orthorhombic CrMo2B12 in Immm, no. 71 by DFT-PBE (remark: doubtful: it includes the strain energy of another functional's geometry) → formation enthalpy -0.20 eV/atom
rhombohedral BiSbBr6 in R3, no. 146, 2D sheet, 1 layer thick by PET-OMAD-S+D3(BJ) (machine-learned potential) → formation enthalpy -0.83 eV/atom
monoclinic In4B2P3As3 in Cm, no. 8 by r2SCAN+D4 (remark: doubtful: it includes the strain energy of another functional's geometry) → formation enthalpy -0.13 eV/atom
monoclinic SbPO4 in P21/m, no. 11 by DFT-PBE (remark: doubtful: it includes the strain energy of another functional's geometry) → formation enthalpy -1.87 eV/atom
monoclinic TaNbWSe6 in Cm, no. 8 by r2SCAN+D3(BJ)-ATM (remark: doubtful: it includes the strain energy of another functional's geometry) → formation enthalpy -0.85 eV/atom
monoclinic ordered Cd0.8Zn0.2Se0.8S0.2 in Cm, no. 8 by PET-OMAD-S (machine-learned potential) → formation enthalpy -0.59 eV/atom
monoclinic AsP in C2, no. 5 by PBE+D3(BJ) → formation enthalpy 0.05 eV/atom
tetragonal NaLaHf2O6 in I-42m, no. 121 by DFT (LDA) (remark: doubtful: it includes the strain energy of another functional's geometry) → formation enthalpy -3.55 eV/atom
tetragonal ordered NaTa0.5Nb0.5O3 in P4/m, no. 83 by DFT (LDA) → formation enthalpy -2.97 eV/atom
β-Cu2HgI4 by DFT (LDA) (remark: doubtful: it includes the strain energy of another functional's geometry) → formation enthalpy -0.46 eV/atom
tetragonal Ni3Fe in I4/mmm, no. 139 by SevenNet-0 (machine-learned potential) → formation enthalpy -0.05 eV/atom
orthorhombic ordered CdS0.25Se0.25Te0.5 in Pmm2, no. 25 by MACE-MPA-0 (machine-learned potential) → formation enthalpy -0.54 eV/atom
monoclinic ordered Ga0.4Al0.6Sb in Cm, no. 8 by DFT (r2SCAN) → formation enthalpy -0.24 eV/atom
trigonal CdMn3Te4 in P-3m1, no. 164 by RPBE (remark: not the ground state; doubtful: it includes the strain energy of another functional's geometry) → formation enthalpy -0.17 eV/atom
anatase-type SnO2 by SevenNet-0 (machine-learned potential) → formation enthalpy -1.62 eV/atom [lab value: SnO2 (tetragonal, P42/mnm): formation enthalpy = -1.995 eV/atom (298.15 K)]
Sc2AlIn3N6 in C2/m by PET-MAD-S 1.6 (machine-learned potential) → formation enthalpy -0.88 eV/atom